Calculated properties

compound; symmetry; functional; reflectivity for light of wavelength 450 nm [%]; reflectivity for light of wavelength 550 nm [%]; reflectivity for light of wavelength 633 nm [%]; reflectivity for light of wavelength 650 nm [%]
La4RhGa12; Im-3m; r2SCAN; 63; 67; 64; 63
Ga2Rh3Mg3B; P-62m; r2SCAN; 50; 51; 52; 53
Ba2Au2Al6Si3; I4mm; r2SCAN; 56; 53; 52; 52
Ag8ZnGa6; R-3; r2SCAN; 69; 72; 73; 74
PtRh2Sc4; R-3m; r2SCAN; 37; 57; 56; 56
Ni3ScCa2As4; P-4m2; r2SCAN; 36; 37; 40; 40
Bi2AuMg6; P-62m; r2SCAN; 59; 60; 59; 59
RhMn2V3; P4/mmm; r2SCAN; 48; 53; 55; 56
LaSc4Pd5; P4/mmm; r2SCAN; 34; 45; 56; 58
Sc3ZrAl2; P4/mmm; r2SCAN; 55; 56; 57; 57
Sn2TaTi5; P-4m2; r2SCAN; 50; 53; 56; 56
ScPdZnGa; F-43m; r2SCAN; 35; 55; 66; 67
Fe8V; I4/mmm; r2SCAN; 54; 54; 56; 56
Zr3NiIr2Ga3; P-62m; r2SCAN; 51; 48; 54; 54
Pd8SnTe2; C2/m; r2SCAN; 53; 59; 63; 63
BaAg3Zn2; Cmcm; r2SCAN; 63; 69; 70; 71